Crystal  Space group  System  Method  Remark  Loss of lattice thermal conductivity (LTC) at room temperature [%]  Increase in thermal resistivity at room temperature [m K/kW]
3C-CSi  F-43m, no. 216  Li incorporated on the C sublattice, q = +3, Li relaxed into a vacancy–Li_i-like complex, phonon–electron scattering omitted, n_def = 1 × 10^20 cm^-3  HSE06 (partly with r2SCAN force constants) + T-matrix and Boltzmann transport  the same calculation in r2SCAN missed its lab check on dopants that give free carriers; the defect's scattering is probably a little low; may not be converged in the phonon mesh; from a small supercell, whose images affect the defect strongly  60  2.8